Computed values

- Ru5Ni3 (P-6m2): HSE06 hybrid DFT (remark: doubtful: it includes the strain energy of another functional's geometry) heat of formation 0.22 eV per atom
- CrAsTe (P213): PET-OMat-S (machine-learned potential) heat of formation -0.14 eV per atom
- Si4CGe3 (I-42m): DFT (PBEsol) heat of formation 0.10 eV per atom
- NbMoN2 (P-31m): PET-MAD-S 1.6 (machine-learned potential) heat of formation -0.86 eV per atom
- ordered Ga0.4Al0.6N (C2/m): r2SCAN meta-GGA heat of formation -0.92 eV per atom
- NbVC (Pnma): SevenNet-l3i5 (machine-learned potential) heat of formation -0.42 eV per atom
- Sr8Mg (I4/mmm): rev-vdW-DF2 (remark: doubtful: it includes the strain energy of another functional's geometry) heat of formation 0.02 eV per atom
- Zr4NiGe (I422): DFT (PBEsol) heat of formation -0.54 eV per atom